First-principles data

Crystal, Space group, Method, DOS near EF (about ±0.4 eV) [states/eV per atom]
C3OZr4, #65, r2SCAN+rVV10, 0.242